| formula | space group | system | method | remark | result |
|---|---|---|---|---|---|
| Mo$_3$Si | #223 | Ca incorporated on the Mo sublattice | r2SCAN meta-GGA | not checked against measurements | solution energy (against bulk Ca and bulk Mo) 2.90 eV |
| RuSi | #221 | Br at a vacancy trap on the Si sublattice, Br adjacent to 8 Ru and 6 Si, including the cost of creating the Si vacancy, relative to gas-phase Br$_2$ and pure silicon | r2SCAN meta-GGA | not checked against measurements | solution energy (without zero-point energy) 5.32 eV; solution energy (with zero-point energy) 5.34 eV |